Computed values

hydroxyl-terminated wurtzite ZnO(0001) with bridging OH at a surface density of 5.6 nm⁻², surface Zn atom (bonded to 4 O; 1.3 Å below the adsorbate-free surface's top heavy atom; one of 2 alike) beside the adsorbed product of the step O-H* + InCp → O-In* + CpH, at a coverage of 0.92/nm²
functional: r2SCAN+rVV10
remark: the slab has an unscreened polarization field; the product may have lower forms
shortest Zn-O bond distance: 1.97 Å
longest Zn-O bond distance: 2.05 Å